DFT results

With HSE06, we obtain for HgO3V (P-1, No. 2) a theoretical minimum direct energy gap of 3.04 eV. Calculations on CaH6Y3 (R-3m, No. 166) with r²SCAN yield a volume of 14.3 Å3/atom. With r²SCAN, we obtain for Ta4WGe3 (I4/mcm) a volume of 16.2 Å3/atom. With r²SCAN, we obtain for Cl6NbRe (Fm-3m, No. 225) a mass density of 3.57 g/cc, an energy relative to competing phases of 449 meV per atom, a cohesive energy of 3.56 eV atom⁻¹ and a total DOS at the Fermi energy of 0.16 per eV per atom.